Simulation summary

Ti at the fcc Cu Σ7 (321)[-111] symmetric tilt GB, 1 solute atom per 0.96 nm² | r2SCAN (remark: this method missed its lab check) | energy change on moving the solute from a substitutional site in bulk Cu to the most stable segregation site: -0.58 eV
P at the Cu(111)/TaN(0001) coincidence interface with N-terminated WC-type TaN, A = 0.66 nm² per solute, coincidence lattice of 4:3 surface meshes, azimuthal rotation 30°, TaN strained by -0.6% and -0.6% | r2SCAN (remark: not checked against measurements; an idealized interface, with no sites tried inside the TaN) | energy change on moving the solute from a substitutional site in bulk Cu to the most stable segregation site: -0.45 eV
Sn at the Cu(111)/TiN(111) coincidence interface with Ti-terminated TiN, solute replacing Cu, d = 1.1 Å from the interface plane, solute density 1/0.66 nm⁻², coincidence cell 4:3, twist 30°, ε(TiN) = -2.4%, -2.4% | r2SCAN (remark: not checked against measurements; an idealized interface, with no sites tried inside the TiN) | segregation energy relative to a substitutional site in bulk Cu (negative = favorable segregation): -0.36 eV
Mg at the Cu/α-Al2O3 coincidence phase boundary, (111) plane of Cu against the Al-terminated (0001) plane of α-Al2O3, A = 0.72 nm² per solute, coincidence lattice of 13:4 surface meshes, azimuthal rotation 13.9°, Al2O3 strained by -4.2% and -4.2% | r2SCAN (remark: not checked against measurements; an idealized interface, with no sites tried inside the Al2O3; the cell's two interfaces act on each other across the thin layer) | energy change on moving the solute from a substitutional site in bulk Cu to the most stable segregation site: -2.25 eV
indium at the coincidence-lattice interface of copper (111) with the oxygen-terminated (0001) face of α-quartz SiO2, A = 0.66 nm² per solute, coincidence lattice of 4:1 surface meshes, azimuthal rotation 0°, SiO2 strained by 2.8% and 2.8% | PBEsol (remark: not checked against measurements; an idealized interface, with no sites tried inside the SiO2) | energy change on moving the solute from a substitutional site in bulk Cu to the most stable segregation site: -0.88 eV
Zn at the Cu(111)/β-Si3N4(0001) coincidence interface, A = 0.50 nm² per solute, coincidence lattice of 9:1 surface meshes, azimuthal rotation 0°, Si3N4 strained by -0.3% and -0.3% | RPBE (remark: not checked against measurements; an idealized interface, with no sites tried inside the Si3N4) | energy change on moving the solute from a substitutional site in bulk Cu to the most stable segregation site: -0.12 eV
Cl at the Cu(111)‖3C-SiC(111) coincidence interface, SiC being Si-terminated, solute replacing Cu, d = 0.7 Å from the interface plane, solute density 1/0.72 nm⁻², coincidence cell 13:9, twist 13.9°, ε(SiC) = -1.4%, -1.4% | r2SCAN (remark: not checked against measurements; an idealized interface, with no sites tried inside the SiC; the solute relaxes over 1 Å off that site) | segregation energy relative to a substitutional site in bulk Cu (negative = favorable segregation): -0.74 eV
Ru at the coincidence interface between Cu(111) and bilayer graphene, 0.66 nm² per solute atom, 12:13 coincidence of surface unit cells, 16.1° in-plane rotation, strain in graphene of -1.5% and -1.5% | r2SCAN+rVV10 (remark: not checked against measurements; an idealized interface, with no sites tried inside the graphene) | energy change on moving the solute from a substitutional site in bulk Cu to the most stable segregation site: 0.15 eV
Au impurity at the coincidence-matched Cu(111)/Ta(110) (bcc) heterointerface, 1 solute per 0.78 nm², 14:10 surface unit cell match, twist angle 10.2°, Ta strain 3.1% and -2.7% | PBEsol (remark: not checked against measurements; an idealized interface, with no sites tried inside the Ta) | energy change on moving the solute from a substitutional site in bulk Cu to the most stable segregation site: -0.40 eV
zinc at the coincidence-lattice interface between the (111) face of Cu and the (0001) face of Ru, 1 solute per 0.72 nm², 13:12 surface unit cell match, twist angle 16.1°, Ru strain -2.7% and -2.7% | r2SCAN (remark: not checked against measurements; an idealized interface, with no sites tried inside the Ru) | energy change on moving the solute from a substitutional site in bulk Cu to the most stable segregation site: -0.14 eV
Zr at the coincidence interface of Cu(111) with Ta-terminated trigonal Ta2N(0001), substituting on the most compressed Cu site, one solute atom per 0.72 nm², matched at 13:9 surface cells, rotated by 13.9°, Ta2N strained by -1.2% and -1.2% | r2SCAN (remark: not checked against measurements; an idealized interface, with no sites tried inside the Ta2N) | segregation energy relative to a substitutional site in bulk Cu (negative = favorable segregation): 0.20 eV
manganese at the coincidence-lattice interface between Cu(111) and the N-terminated (000-1) face of wurtzite-structure AlN, substitutional at the most loosely packed Cu site, 0.72 nm² per solute, 13:9 supercell matching, rotation 13.9°, in-plane strain in AlN of -2.2% and -2.2% | r2SCAN (remark: not checked against measurements; an idealized interface, with no sites tried inside the AlN) | segregation energy relative to a substitutional site in bulk Cu (negative = favorable segregation): -0.81 eV